crystal & space group & case & method & remark & result \\
\hline
aqueous reaction HF + H16GeO2Si9 (SMILES [OH][Ge]1([OH])[SiH]2[SiH2][SiH]3[SiH2][SiH]([SiH2]2)[SiH2][SiH]1[SiH2]3) → H17FGeO2Si9 (SMILES [OH][Ge]([OH])([F])[SiH]1[SiH2][SiH]2[SiH2][SiH2][SiH2][SiH]([SiH2]2)[SiH2]1) & - & undissociated molecules at 1 mol/L in pure water, no explicit solvent & ωB97M-V/C-PCM//B3LYP-D4 & checked against only a few measurements & Gibbs free energy of reaction at 25 °C -28.5 kJ/mol \\
V_Ga near the interface of pseudomorphic Al0.5Ga0.5N on GaN(0001) & - & 3.5 Å into the Al0.5Ga0.5N from interface 2, the N face, (000-1), of GaN against Al0.5Ga0.5N, at a site bonded to 4 N & HISS & one site in one model; a metastable level in HSE06; the defect moves or rebonds away from this site; the same calculation in HSE06 missed its lab check & ε(+3/+2) − E_VBM, GaN 1.18 eV \\
HfO2 & Pca21 & Si on Hf's site, net spin 0 μB at charge 0 and 1 μB at charge -1, in a metastable form at charge 0 & HISS & the carrier changes its orbital on the way; from an extrapolated curve; such barriers missed their lab check, and real ones can be far lower & classical thermal barrier for electron capture from the 1D configuration-coordinate model, starting charge state 0 0.13 eV; nonradiative electron capture barrier in the Marcus approximation, charge state 0 before capture 0.08 eV \\
(100)-oriented Si0.5Ge0.5 with every surface dimer passivated as Si–OH and Ge–H, on alternate sides of the dimer row & - & etch step (*Ge)2(*GeH)Si(OH) + HF(g) → (*Ge)(*GeH)SiF(OH) + *GeH (HF breaking the Si-Ge back bond), at the Si that starts bonded to O at 1.66, Ge at 2.38, Ge at 2.39 and Ge at 2.46 Å, whose 2.38 Å bond breaks, 1.22 nm² cell & RPBE//r2SCAN+rVV10 & r2SCAN+rVV10 missed its lab check on barriers; one random arrangement of the alloy & E_act (adsorbed reactants → TS) 1.74 eV; ΔETS vs. isolated reactants 1.40 eV; reverse barrier 1.54 eV \\